G0W0@ωB97X-D3(BJ)//ωB97X-D3(BJ) gives gaseous AlCl(AsH3) (name: (arsine)chloroaluminium) (remark: not checked against measurements) an ionization energy of occupied level 2, counted from the highest, degenerate levels grouped of 10.6 eV, an ionization energy of occupied level 3, counted from the highest, degenerate levels grouped of 11.6 eV, an ionization energy of occupied level 4, counted from the highest, degenerate levels grouped of 11.7 eV, an ionization energy of occupied level 5, counted from the highest, degenerate levels grouped of 13.5 eV, an ionization energy of occupied level 6, counted from the highest, degenerate levels grouped of 13.8 eV and an ionization energy of occupied level 7, counted from the highest, degenerate levels grouped of 21.0 eV.
rev-vdW-DF2 predicts that the elementary step SiHOC(CH$_3$)(CHC(CH$_3$)(O))* → SiOC(CH$_3$)(CHC(CH$_3$)(O))* + H* over the Pt(111) slab has a breaking Si-H bond distance at the TS of 1.64 Å, an imaginary frequency of the transition state (magnitude, rigid slab) of 321 cm^-1, a q$_{Bader}$(ads) at the TS of 1.06 e and a ZPE(TS) − ZPE(reactant state) of -0.09 eV.
G0W0@ωB97X-D3(BJ)//ωB97X-D3(BJ) gives gaseous GaMe(OAc) (name: (acetato)(methyl)gallium) (remark: not checked against measurements) an ionization energy of occupied level 13, counted from the highest, degenerate levels grouped of 18.7 eV, an ionization energy of occupied level 14, counted from the highest, degenerate levels grouped of 22.1 eV, an ionization energy of occupied level 15, counted from the highest, degenerate levels grouped of 24.5 eV, an ionization energy of occupied level 16, counted from the highest, degenerate levels grouped of 26.0 eV, an ionization energy of occupied level 17, counted from the highest, degenerate levels grouped of 30.4 eV and an ionization energy of occupied level 18, counted from the highest, degenerate levels grouped of 33.6 eV.
r2SCAN molecular dynamics gives the recoil ejection of SiO3 from the surface of initially bare β-Si3N4(10-10), then modified (2 N replaced by 3 O: 3.0 per nm²) (kick along the outward normal to the group SiO3 as a whole with ligands that it shared with its neighbours, which has 1 Si-N and 3 O-Si bonds to the surface and whose Si lies 1.04 Å below the highest atom, 1.32 nm² cell at 0 K, one trajectory after a recoil of 27.13 eV) an out-of-plane translational kinetic energy of the SiO$_3$ group at time 66.2 fs of 5.75 eV, an out-of-plane translational kinetic energy of the SiO$_3$ group at time 78.61 fs of 4.76 eV, an out-of-plane translational kinetic energy of the SiO$_3$ group at time 93.87 fs of 4.04 eV and an out-of-plane translational kinetic energy of the SiO$_3$ group at time 110.17 fs of 3.87 eV.